DFT results

According to DFT (r2SCAN), Na$_2$LaSbTe$_4$ [P2/m] has a hole conductivity effective mass (directional harmonic mean) of 0.352 mₑ, an arithmetic mean of the Voigt and Reuss shear moduli of 17.12 GPa, an E$_{Hill}$ of 43.03 GPa, a ν$_H$ of 0.257, a polycrystalline longitudinal elastic wave velocity v$_l$ of 3.213 km/s and a speed of sound (shear waves, polycrystal) of 1.837 km/s. According to hybrid DFT (HSE06), neutral V$_{\mathrm{Sc}}$ (5-fold site) in Sc$_{10}$As$_3$Se$_3$ [P31m] (relative to the pure elements, supercell of 48 atoms) (remark: doubtful: it includes the strain energy of another functional's geometry) has a defect formation energy of 1.27 eV. At the hybrid DFT (HSE06) level, the (010) CoIn$_2$ surface [Fddd] (7.0 Å thin film) shows a theoretical energy gap of 0.00 eV. According to hybrid DFT (HSE06), neutral Au$_{\mathrm{Ca}}$ in CaAuAl [Pnma] (24 atoms per supercell) has an electronic density of states near the Fermi level (within about 0.4 eV) of 0.331 states/eV per atom.